Computed values

Q: What does PBE+D3(BJ) give for tungsten molybdenum sulfide (WMoS4) (No. 187)?
A: The softest optical mode frequency at q = 0 (negative if unstable) is 32.77 1/cm, the mean clamped-ion dielectric constant is 12.18 and the orientationally averaged refractive index in the long-wavelength limit is 3.489.

Task: estimate the LAK result for Mo (Im-3m).
Answer: DOS within ~0.2 eV of EF 0.534 states/eV per atom, mean magnitude of the group velocity on the Fermi surface 8.159 10⁵ m/s, GH 113.5 GPa, Hill-averaged Young's modulus 294.4 GPa, elastic stiffness constant C11 445.3 GPa and elastic stiffness constant C12 140.6 GPa
In experiments on Mo (Im-3m), the shear modulus is 125.6 GPa (bcc, polycrystal, 293 K), the Young's modulus is 320 GPa (fiber), the C11 is 463.7 GPa (single crystal, 273 K) and the C12 is 176 GPa (bcc, single crystal, 298 K).